Calculated properties

Within r²SCAN, Y5Sc3O4 (C2) is found to have a mean interatomic distance between scandium and its 3 nearest neighbouring atoms of 2.307 Å and a mean interatomic distance between yttrium and its 3 nearest neighbouring atoms of 2.379 Å.